DFT results

1. MgGeAs2 in I-42d: r2SCAN's bands fitted to HSE06's (with spin-orbit coupling) HSE06+SOC band gap of the bands used 1.50 eV